[r²SCAN+rVV10//rev-vdW-DF2] elementary step MoO2Cl* + * → MoOCl* + O* on Mo5Si3(110) with Si termination (remark: this method puts whole depositions too far uphill): ΔE of reaction with adsorbates at infinite separation = -0.39 eV
[r²SCAN+rVV10] wurtzite GaN with 2.08% Zn on the cation sublattice and 2.08% O on the anion sublattice, unstressed, one Ga47ZnN47O SQS, uniform polarity inversion across the flat-layer hexagonal state: cell volume per cation at the saddle point = 22.23 Å3, c/a ratio at the transition state = 1.426, calculated band gap (at the transition state) = 1.87 eV
[r2SCAN meta-GGA] amorphous Ga-Zn mixed oxide with a molar Ga-to-Zn ratio of 1:1, Zn atom (neighbours O at 1.88, 1.94, 1.99 and 2.17 Å; nearest metal Zn at 2.91 Å; 2.65 Å from the defect) at an O vacancy (charge +2; the missing O was bonded to 2 Ga and 1 Zn; nearest metals Zn at 2.7 Å, Ga at 2.7 Å, Ga at 3.1 Å, Zn at 3.7 Å and Ga at 3.8 Å) (remark: such values missed their lab check; a learned potential made the glass): C_Q(⁶⁷Zn) = 28.2 MHz, ηQ = 0.54
[r²SCAN on r²SCAN+rVV10 geometries] slab model of the orthorhombic Pca21 Hf0.5Zr0.5O2 (101) surface (free-standing, 8 cation layers), polar axis c, Hf and Zr in alternate planes, at -1.5% biaxial strain, bare, faces named by its polarization as cut (remark: not checked against measurements; the film left that phase as it relaxed, and what it became depends on the search): (E_slab − N·E_bulk)/(2A), with E_bulk at the same strain as the slab = 1.921 J m⁻², E − E_bulk(monoclinic P21/c, unstrained) = 614.6 meV per cation, vacuum-level shift on going from the negatively to the positively polarised face = 0.19 eV
[PBEsol ΔSCF on r²SCAN+rVV10 geometries] α-cristobalite SiO2(101) with 4.9 Q³ silanols/nm², Hf atom (in C6H20GeHfN3O3; bonded to 3 N and O, and to O of the surface) of the adsorbed product of the step Ge-O-H* + Hf(NMe2)4 → Ge-O-Hf(NMe2)3* + HNMe2 (earlier: GeCl4 binds at O-H and loses Cl as HCl, then H2O replaces the grafted group's Cl with OH, releasing HCl (three times)), θ = 0.61 nm⁻² (remark: not checked against measurements; the product may have lower forms; less sure for a transition metal in a compound): ΔEb(Hf 4f7/2) with respect to Hf with 4 N nearest neighbors in gaseous Hf[N(CH3)2]4 = 0.58 eV
[r²SCAN with semicore states] low-density amorphous InGaZnO4 (5.53 g/cm³), O atom (bonded to 3 Ga and 1 Zn at 1.85 to 2.43 Å), sample 7, generated by quenching, no defect introduced (remark: such values missed their lab check; a learned potential made the glass): ¹⁷O C_Q = 3.21 MHz
[scalar-relativistic r²SCAN] Be–Te pair (neutral atoms, isolated), spin-polarized (unrestricted), lowest state found: mean-square total spin ⟨S²⟩ at a distance of 0.4 Å = 0.00, mean-square total spin ⟨S²⟩ at a distance of 0.45 Å = 0.00, mean-square total spin ⟨S²⟩ at a distance of 0.5 Å = 0.00, mean-square total spin ⟨S²⟩ at a distance of 0.6 Å = 0.00, mean-square total spin ⟨S²⟩ at a distance of 0.7 Å = 0.00, mean-square total spin ⟨S²⟩ at a distance of 0.8 Å = 0.00
[r²SCAN+rVV10] hydroxylated monoclinic ZrO2(-111), with 4.5 bridging OH per nm², reaction O-H* + RuCp2 → O-Ru(C5H5)* + CpH (RuCp2 = bis(cyclopentadienyl)ruthenium), 1.33 nm² cell: net Bader charge of the reacting O atom at the TS = -1.26 e, net Bader charge of the reacting H atom at the TS = 0.22 e, net Bader charge of the reacting Ru atom at the TS = 0.77 e